DFT results

Calculations on YGaCO (R-3m, no. 166) with DFT-PBEsol yield an enthalpy of formation of -1.4 eV per atom.